Simulation summary

Y<sub>5</sub>ZrSb<sub>6</sub> in C2/m, #12, neutral Zr<sub>Y</sub> center (site 2 of 3), supercell of 36 atoms by v2-sregTM => average DOS within approximately ±0.4 eV of the Fermi level 0.341 states/eV per atom
Ba8Mg in I4/mmm, (100) surface, 14.2 Å film by BEEF-vdW => E<sub>vac</sub> − E<sub>F</sub> 2.54 eV
HfCuZn in P-6m2, #187, neutral Zn<sub>Cu</sub> center, supercell of 36 atoms by DFT (r2SCAN) => average displacement of first-nearest-neighbor atoms away from the defect site -0.008 Å, maximum host-atom displacement Δr<sub>max</sub> 0.284 Å
InGaTe<sub>3</sub> in Cc, #9, (010) surface, film thickness 12.8 Å by DFT-PBEsol => electron affinity χ 4.34 eV
ZrNbSi in Pnma, #62, (010) surface, film thickness 3.6 Å by DFT-PBEsol => average DOS within approximately ±0.2 eV of the Fermi level 0.843 states/eV per atom
YFe4Si2 in P42/mnm by DFT (LDA) => net spin moment 0.53 μB per atom
Rb<sub>2</sub>NaMnF<sub>6</sub>, slab cut parallel to the (100) plane, roughly 12 Å in thickness, outermost F sites occupied by H by DFT-PBEsol => maximum site-projected spin moment 3.656 μB
monoclinic CaGe<sub>2</sub>O<sub>5</sub>, K<sub>Ca</sub> center, substitution level 1/4 by vdW-DF2 => cell spin magnetic moment 1 μB, maximum site-projected spin moment 0.565 μB
Fe2PtCo5Ni in Cm by EAM (force field) => bulk modulus B<sub>0</sub> 174 GPa
Ni<sub>3</sub>AgAl<sub>4</sub> in R3m, #160, (11-20) surface, film thickness 5.4 Å by DFT-PBEsol => E<sub>vac</sub> − E<sub>F</sub> 4.36 eV
Fe<sub>3</sub>Co<sub>4</sub>, slab cut parallel to the (001) plane, approximately 10 Å thick, {100} in cubic notation by WC => net spin moment 2.13 μB per atom
cadmium telluride in Pmmn, #59, (100) surface, film thickness 11.5 Å by hybrid DFT (HSE06) => VBM depth below vacuum 5.92 eV [experiment: CdTe (F-43m): ionisation energy = 5.7 eV]